crystal; symmetry; system; functional; result
Pb5Se4Te; R-3m; +2% biaxial strain in the (0001) plane; GGA-PBEsol; "energy relative to the unstrained cell 5.012 meV/atom; mean in-plane stress, positive in tension 1.347 GPa"
orthorhombic Fe₂BiSbO₈; Immm; +0.8% uniaxial strain along [100]; SevenNet-0 (machine-learned potential); "energy relative to the unstrained cell 0.476 meV/atom; uniaxial stress, positive in tension 1.569 GPa"
tetragonal Ti₂FeIr₂PdAl₂; P4̄m2; +2% biaxial strain in the (001) plane, other dimensions held; SevenNet-l3i5 (machine-learned potential); "energy relative to the unstrained cell 13.08 meV/atom; mean in-plane stress, positive in tension 6.998 GPa"
monoclinic InAl₃P₂Sb₂; Cm; +2% biaxial strain in the (001) plane; r²SCAN; "energy relative to the unstrained cell 7.385 meV/atom; mean in-plane stress, positive in tension 2.246 GPa"
monoclinic CaPtAs₂O₈; C2/m; +2% biaxial strain in the (001) plane; GGA-PBEsol; "energy relative to the unstrained cell 3.645 meV/atom; mean in-plane stress, positive in tension 2.253 GPa"
2H-WTe₂; -; +1.6% uniaxial strain along [0001]; LDA; "energy relative to the unstrained cell 0.869 meV/atom; uniaxial stress, positive in tension 0.688 GPa"
rhombohedral PtCoO₂; R3̄m; +3% shear strain between [1-100] and [11-20]; PET-OMAD-S (machine-learned potential); "energy relative to the unstrained cell 3.204 meV/atom; shear stress 3.339 GPa"
tetragonal In₂BP₃; I4̄m2; -1.5% biaxial strain in the (001) plane; GGA-PBEsol; "energy relative to the unstrained cell 3.859 meV/atom; mean in-plane stress, positive in tension -2.013 GPa"